{"formula": "Cu2PdCl4", "sg": "C2/m", "xc": "HSEsol", "cell volume per atom [Å³ per atom]": 20.7}
{"formula": "Ca3Al2As4", "sg": "C2/c", "xc": "r2SCAN+rVV10", "cell volume per atom [Å³ per atom]": 23.9}